Calculated properties

| compound | case | functional | remark | carbon–hydrogen bond length [angstrom] | carbon–nitrogen bond length [angstrom] | d(C–C) [angstrom] | height z (z = 0 at the top heavy atom of the adsorbate-free surface) [angstrom] |
|---|---|---|---|---|---|---|---|
| amorphous SiO2 surface at a coverage of 4.1 OH per nm² | C atom (in C7H20NSi, which has no bond to the surface; bonded to 2 H, N and C; one of 2 alike) of reacted SiMe3(NEt2) (turned into C7H20NSi (with H from the slab, with no bond to the surface)), 0.69 nm⁻² coverage | r²SCAN+rVV10 | one small patch, and a learned potential made the glass; the surface is metastable, as it has a lower form; other products may be lower | 1.09 | 1.50 | 1.52 | 2.0 |